First-principles data

Task: estimate the DFT-r2SCAN result for orthorhombic BaSrCa₂Ge₂ [Pmn2₁] (keeping the BaSrCa₂Sn₂ lattice).
Answer: lowest Γ-point phonon frequency excluding acoustic modes (imaginary reported as negative) 44.90 cm^-1

Q: What does PET-MAD-S 1.6 (machine-learned potential) give for monoclinic Cd₃Sn₃Se₂Te₄ [C2/m] (keeping the Pb₃Sn₃Se₂Te₄ lattice)?
A: The lowest Γ-point phonon frequency excluding acoustic modes (imaginary reported as negative) is -84.15 cm^-1.

Q: What does DFT-PBEsol give for cubic magnesium peroxide ((001)-plane biaxial strain: -0.5%)?
A: The lowest Γ-point phonon frequency excluding acoustic modes (imaginary reported as negative) is 216.7 cm^-1, the average high-frequency dielectric constant is 3.021 and the orientationally averaged refractive index in the long-wavelength limit is 1.738.

Task: estimate the DFT-PBEsol result for tetragonal HfZrV₂Ge₂ [I4mm] (keeping the HfZrNb₂Ge₂ lattice).
Answer: lowest Γ-point phonon frequency excluding acoustic modes (imaginary reported as negative) 100.5 cm^-1

Task: estimate the DFT-HSE06 result for triclinic LiInSnTe₃Se [P1].
Answer: lowest Γ-point phonon frequency excluding acoustic modes (imaginary reported as negative) 45.21 cm^-1

Q: What does DFT-PBEsol give for Lu2ZrInO [P4/mmm]?
A: The lowest Γ-point phonon frequency excluding acoustic modes (imaginary reported as negative) is 110.9 cm^-1.

Q: What does DFT-PBEsol give for rhombohedral SrAgZnGa [R3m]?
A: The lowest Γ-point phonon frequency excluding acoustic modes (imaginary reported as negative) is 51.77 cm^-1.

Task: estimate the DFT-PBEsol result for In2SnS [R-3m].
Answer: lowest Γ-point phonon frequency excluding acoustic modes (imaginary reported as negative) 70.71 cm^-1

Q: What does DFT (LDA) give for orthorhombic oxygen (O) [Cmcm] (at p = 6 GPa)?
A: The lowest Γ-point phonon frequency excluding acoustic modes (imaginary reported as negative) is 180.9 cm^-1.

Q: What does DFT-r2SCAN give for trigonal In₄NP₂As [P3m1]?
A: The lowest Γ-point phonon frequency excluding acoustic modes (imaginary reported as negative) is 38.19 cm^-1.

Q: What does DFT-r2SCAN give for In2Ga3NAs4 [R3m] (+3% biaxial strain in the (0001) plane)?
A: The lowest Γ-point phonon frequency excluding acoustic modes (imaginary reported as negative) is 37.46 cm^-1.

Q: What does DFT-PBEsol give for tetragonal MgHg₂ZnSe₄ [P4̄2m]?
A: The lowest Γ-point phonon frequency excluding acoustic modes (imaginary reported as negative) is 18.80 cm^-1.

Task: estimate the DFT-HSE06 result for orthorhombic NbPt₂ [Immm] (applied [100]–[001] shear of +4.5%).
Answer: lowest Γ-point phonon frequency excluding acoustic modes (imaginary reported as negative) 106.3 cm^-1

Q: What does PET-MAD-S 1.6 (machine-learned potential) give for NbRh2Pt [P4/mmm]?
A: The lowest Γ-point phonon frequency excluding acoustic modes (imaginary reported as negative) is 114.0 cm^-1.

Q: What does DFT-PBEsol give for tetragonal Rb₄SSe [P4/mmm]?
A: The lowest Γ-point phonon frequency excluding acoustic modes (imaginary reported as negative) is 48.03 cm^-1, the average high-frequency dielectric constant is 3.341, the orientationally averaged refractive index in the long-wavelength limit is 1.828 and the refractive index difference ne − no is 0.001.

Q: What does DFT-r2SCAN give for ZnNi2Sb [Fm-3m]?
A: The lowest Γ-point phonon frequency excluding acoustic modes (imaginary reported as negative) is 117.7 cm^-1.